When corundum-type Ta2Mg4O9 ((11-20) biaxial strain, ε = -1%) is calculated with PBEsol, the m_e* is 1.04 m_0.